Task: estimate the r2SCAN meta-GGA result for a neutral missing Hf atom (v_Hf) in Hf-Zn-Ga compound HfZnGa₂ (P4/mmm) (32-atom cell, chemical potentials of the pure elements).
Answer: formation energy E_f 1.94 eV

Q: What does DFT-LDA give for a neutral missing Ir atom (v_Ir) (next to 10 Ir and 2 Zn) in Ir-Zn compound Ir₇Zn (Fm3̄m) (in the zinc-rich limit, using a cell of 32 atoms) (remark: doubtful: it includes the strain energy of another functional's geometry)?
A: The formation energy E_f is 2.78 eV.

Q: What does SevenNet-l3i5 (machine-learned potential) give for a neutral missing Sc atom (v_Sc) in scandium cobalt boride Sc₂Co₆B (Fm3̄m) (36-atom cell, chemical potentials of the pure elements)?
A: The formation energy E_f is 3.11 eV.

Q: What does r²SCAN+D3(BJ) give for a neutral missing H atom (v_H) in TaTe₂H (R3m) (28-atom cell, chemical potentials of the pure elements)?
A: The formation energy E_f is 0.59 eV.

Task: estimate the r2SCAN meta-GGA result for a neutral missing S atom (v_S) in CaAl₂S₂Se₂ (Cccm) (56-atom cell, chemical potentials of the pure elements).
Answer: formation energy E_f 3.81 eV

Q: What does r²SCAN+D3(BJ) give for a neutral missing Ti atom (v_Ti) (site 4 of 5) in Ti₅NbC₃N₃ (P3m1) (48-atom cell, chemical potentials of the pure elements)?
A: The formation energy E_f is 5.67 eV.

Task: estimate the r²SCAN+rVV10 result for the neutral Cu interstitial (Cuᵢ) in SrRhO₆I (P312) (27-atom cell, chemical potentials of the pure elements) (remark: doubtful: it includes the strain energy of another functional's geometry).
Answer: formation energy E_f 2.37 eV

Q: What does N12 give for neutral antisite Pd on the Bi sublattice (Pd_Bi) (11-fold site) in Pd-Bi compound Pd₅Bi₂ (P1̄) (in the bismuth-rich limit, using a cell of 28 atoms) (remark: doubtful: it includes the strain energy of another functional's geometry)?
A: The formation energy E_f is 1.91 eV.

Task: estimate the r2SCAN meta-GGA result for a neutral Zn-on-Cd antisite in MgCdZn2Te4 (Pm) (32-atom cell, from the pure elements).
Answer: formation energy E_f -0.03 eV

Task: estimate the r²SCAN+D4 result for the neutral Cu interstitial (Cuᵢ) in Zn₂SSe (Pmc2₁) (32-atom cell, chemical potentials of the pure elements).
Answer: formation energy E_f 3.17 eV

Task: estimate the DFT (PBEsol) result for neutral antisite Ti on the Ga sublattice (Ti_Ga) in Ti-Rh-Pd-Ga compound TiRhPdGa (I4̄m2) (32-atom cell, chemical potentials of the pure elements).
Answer: formation energy E_f 0.80 eV

Q: What does r2SCAN meta-GGA give for a neutral missing Al atom (v_Al) (next to 9 Al, 1 Rh and 1 Ru) in Ru-Rh-Al compound RuRhAl₁₂ (Amm2) (28-atom cell, chemical potentials of the pure elements) (remark: doubtful: it includes the strain energy of another functional's geometry)?
A: The formation energy E_f is 0.76 eV.

Task: estimate the SCAN+rVV10 result for neutral antisite In on the Sb sublattice (In_Sb) (site 2 of 2) in In₄AsSb₃ (P1̄) (32-atom cell, chemical potentials of the pure elements) (remark: doubtful: it includes the strain energy of another functional's geometry).
Answer: formation energy E_f -0.09 eV

Q: What does DFT (PBEsol) give for a neutral La vacancy in LaPd4Ag2 (I4/mmm) (28-atom cell, from the pure elements)?
A: The formation energy E_f is 5.33 eV.

Q: What does SevenNet-0 (machine-learned potential) give for a neutral Ni-on-Mg antisite in MgNi9Sb2 (P4/mmm) (48-atom cell, from the pure elements)?
A: The formation energy E_f is 0.69 eV.

Q: What does PET-OMat-S (machine-learned potential) give for a neutral As interstitial in InGa7P7As (Cm) (32-atom cell, from the pure elements)?
A: The formation energy E_f is 3.23 eV.

Q: What does HSE06 hybrid DFT give for a neutral Au vacancy in Ca3Au2AgIn3 (P31m) (27-atom cell, from the pure elements) (remark: doubtful: it includes the strain energy of another functional's geometry)?
A: The formation energy E_f is 1.61 eV.

Task: estimate the SevenNet-0 (machine-learned potential) result for a neutral missing Pd atom (v_Pd) in Sr-Sc-Pd-Al compound SrScPd₂Al (I4̄m2) (25-atom cell, chemical potentials of the pure elements).
Answer: formation energy E_f 1.94 eV

Task: estimate the SCAN+rVV10 result for a neutral missing Cu atom (v_Cu) in Y-Sc-Cu compound YScCu (P4/nmm) (24-atom cell, chemical potentials of the pure elements) (remark: doubtful: it includes the strain energy of another functional's geometry).
Answer: formation energy E_f 1.43 eV

Task: estimate the r²SCAN+rVV10 result for a neutral missing vanadium atom (Va_V) in cubic perovskite potassium vanadium trifluoride (40-atom cell, chemical potentials of the pure elements) (remark: not the ground state; doubtful: the run may have ended in a false, metastable or unconverged electronic or spin state).
Answer: formation energy E_f 0.91 eV

Task: estimate the HSE06 hybrid DFT result for the neutral N interstitial (Nᵢ) in Mg-Au-Ag-Zn compound Mg₂Au₄AgZn (P4/mmm) (32-atom cell, chemical potentials of the pure elements) (remark: doubtful: it includes the strain energy of another functional's geometry).
Answer: formation energy E_f 2.66 eV

Task: estimate the r2SCAN meta-GGA result for a neutral Sr vacancy in Rb2SrCaAs2 (P-4m2) (24-atom cell, from the pure elements).
Answer: formation energy E_f 4.33 eV

Task: estimate the r2SCAN meta-GGA result for a neutral missing Zn atom (v_Zn) (site 2 of 4) in Mg-Rh-Zn compound Mg₃RhZn₈ (Cm) (36-atom cell, chemical potentials of the pure elements).
Answer: formation energy E_f 0.75 eV

Q: What does HSE06 hybrid DFT give for neutral antisite Al on the Sc sublattice (Al_Sc) (next to 8 Al) in Sc-Ag-Al compound Sc₄AgAl₃ (Pmmm) (32-atom cell, chemical potentials of the pure elements) (remark: doubtful: it includes the strain energy of another functional's geometry)?
A: The formation energy E_f is 0.98 eV.